First-principles data

Within r2SCAN+rVV10, a top Ga atom (originally bonded to 3 N and 3 F) carrying 1 HCOO (the surface has 1 F fewer) on GaN(0001) with F at three quarters of a monolayer relative to the top Ga layer (surface unit cell of 1.40 nm²) (remark: the polar slab has an unscreened field) is found to have a Bader atomic charge of Ga of 1.75 e, an overall QTAIM (Bader) charge of the ligands of -0.62 e, a displacement of the Ga atom away from the surface of -0.12 Å, a shortest gallium–surface bond length of 1.93 Å and a N_b(Ga–surface), remaining of 3.
Within r2SCAN+rVV10, a top Ga atom (originally bonded to 6 F) carrying 1 HCOO (the surface has 1 F fewer) on GaF3(01-12) at its sixfold site (2.01 nm² cell) (remark: a state may be metastable) is found to have a Bader atomic charge of Ga of 2.22 e, an overall QTAIM (Bader) charge of the ligands of -0.62 e, a displacement of the Ga atom away from the surface of -0.10 Å, a shortest gallium–surface bond length of 1.88 Å and a N_b(Ga–surface), remaining of 5.
Within r2SCAN+rVV10, a top Ga atom (originally bonded to 3 F and 2 O) carrying 3 CF3COO (the surface has 3 F fewer) on fluorinated β-Ga2O3(010) with 11.6×10¹⁴ F/cm² (surface unit cell of 1.37 nm²) (remark: a state may be metastable; the surface is metastable, as it has a lower form) is found to have a Bader atomic charge of Ga of 2.10 e, an overall QTAIM (Bader) charge of the ligands of -2.02 e, a displacement of the Ga atom away from the surface of 0.20 Å, a shortest gallium–surface bond length of 1.86 Å and a N_b(Ga–surface), remaining of 3.